Computed values

CoNi2Ga6 [P-3m1], (10-10) surface, 10.4 Å film by HSE06 (remark: doubtful: it includes the strain energy of another functional's geometry) -> surface energy 1.47 J/m2
W3SeS4Te [Cm, monoclinic] by r2SCAN+D3(BJ) (remark: doubtful) -> mean electron mass 0.53 m_e
Mn2HoSi2 [I4/mmm, tetragonal], Ge atom occupying a Si lattice site, dopant: Ge, 25% by LDA+U -> density of states within about 0.4 eV of the Fermi level 0.705 states/eV per atom, spin polarisation near the Fermi level -1.56 %, net spin moment of the cell 14.35 μB, largest spin moment on one atom 3.938 μB
AgSbS2 [P-1, triclinic], Cd atom occupying an Ag lattice site (2-fold site), 1/8 substitution by SevenNet-0+D3(BJ) (machine-learned potential) (remark: doubtful: it relaxed to a cell whose proportions differ from the given one's by over 8%) -> substitution energy -0.72 eV
SiO2 [I-42d, tetragonal], Mg atom occupying a Si lattice site, 1/16 substitution by SevenNet-0 (machine-learned potential) -> substitution energy 6.27 eV
(0001)-oriented ordered Sn0.5Ge0.5 surface [P6_3/mmc, hexagonal], d_slab = 21.2 Å, hydrogen termination by HSE06 -> theoretical smallest direct gap 0.322 eV
(010)-oriented Zr2YCa3N6 surface [C2/m, monoclinic], 10.0 Å thick film by r²SCAN -> mean distance to the nearest neighbour 2.205 Å, distance between the film's outermost nuclei 8.601 Å, shortest distance between two atoms 2.061 Å
MoTa2HfC3 [R3m, rhombohedral] by r²SCAN -> volume 12.4 Å³/atom